With HSE06+D3(BJ), we obtain for Hf3Te2 (space group I4/mmm) (+1.5% biaxial strain in the (001) plane, other dimensions held) (remark: without LO-TO splitting) a highest zone-center phonon frequency of 181 cm-1.
With PBEsol, we obtain for CoPdNi4 (space group Cmmm, #65) (remark: without LO-TO splitting) a highest zone-center phonon frequency of 278 cm-1.
Calculations on Na2LiS3 (space group Cm, #8) with r²SCAN (remark: without LO-TO splitting) yield a highest zone-center phonon frequency of 464 cm-1.
Calculations on NbNi2Si2 (space group I4/mmm, #139) with PBEsol (remark: without LO-TO splitting) yield a highest zone-center phonon frequency of 552 cm-1.
With r²SCAN, we obtain for BaZnOPo (space group P63mc) (remark: without LO-TO splitting) a highest zone-center phonon frequency of 567 cm-1.
With PBEsol, we obtain for Cu3Al (space group I4/mmm, #139) (remark: without LO-TO splitting) a highest zone-center phonon frequency of 295 cm-1.
With PBEsol, we obtain for Ca2Bi3 (space group Immm, #71) (remark: without LO-TO splitting) a highest zone-center phonon frequency of 176 cm-1.
Calculations on Ti5Cr (space group P-1, #2) with SevenNet-l3i5 (machine-learned potential) (remark: without LO-TO splitting) yield a highest zone-center phonon frequency of 289 cm-1.
Calculations on Mg2AlTaO6 (space group Fm-3m, #225) with PBEsol (remark: without LO-TO splitting) yield a highest zone-center phonon frequency of 957 cm-1.
With PBEsol, we obtain for MgCdS2 (space group P3m1) (remark: without LO-TO splitting) a highest zone-center phonon frequency of 327 cm-1.
With r²SCAN, we obtain for HfPt2Au (space group I4/mmm, #139) ((001) biaxial strain, ε = -0.5%) (remark: without LO-TO splitting) a highest zone-center phonon frequency of 149 cm-1.
Calculations on Ta4AuC2P (space group P-6m2, #187) with PET-OMat-S (machine-learned potential) (remark: without LO-TO splitting) yield a highest zone-center phonon frequency of 650 cm-1.
With r²SCAN, we obtain for ordered Sn0.5Ge0.5 (space group P3m1, #156) (under an applied pressure of 4.5 GPa) (remark: without LO-TO splitting) a highest zone-center phonon frequency of 258 cm-1.
Calculations on NbMo3 (space group P4/mmm, #123) with PBEsol (remark: without LO-TO splitting) yield a highest zone-center phonon frequency of 274 cm-1.
Calculations on TiSnPtS6 (space group R3, #146) ((0001) biaxial strain, ε = -1.2%) with SevenNet-0+D3(BJ) (machine-learned potential) (remark: doubtful: it relaxed to a cell whose proportions differ from the given one's by over 8%; without LO-TO splitting) yield a highest zone-center phonon frequency of 336 cm-1.
With PBEsol, we obtain for LiMn2GaO4 (space group I-42m) (remark: not the ground state; without LO-TO splitting) a highest zone-center phonon frequency of 597 cm-1.
With r²SCAN, we obtain for CsAuTe (space group Cmcm) (remark: without LO-TO splitting) a highest zone-center phonon frequency of 189 cm-1.
With PET-OMat-S (machine-learned potential), we obtain for Y6Zn3AlGa2 (space group Immm, #71) (remark: without LO-TO splitting) a highest zone-center phonon frequency of 246 cm-1.
With PBEsol, we obtain for InCu4Sn (space group F-43m, #216) (remark: without LO-TO splitting) a highest zone-center phonon frequency of 285 cm-1.
With rVV10, we obtain for GaBr2I (space group C2/m) (at 1 GPa) (remark: without LO-TO splitting) a highest zone-center phonon frequency of 290 cm-1.
With PET-OMAD-S (machine-learned potential), we obtain for BaSrCd2Zn2 (space group P-3m1, #164) (remark: without LO-TO splitting) a highest zone-center phonon frequency of 131 cm-1.
Calculations on VFeF6 (space group R-3, #148) with HSE12 (remark: without LO-TO splitting) yield a highest zone-center phonon frequency of 664 cm-1.
Calculations on Ca2Au2SeTeF2 (space group P4mm, #99) with r²SCAN (remark: without LO-TO splitting) yield a highest zone-center phonon frequency of 299 cm-1.
With r²SCAN, we obtain for Ta2Nb2CN (space group P3m1, #156) ((11-20) biaxial strain, ε = -1%) (remark: without LO-TO splitting) a highest zone-center phonon frequency of 658 cm-1.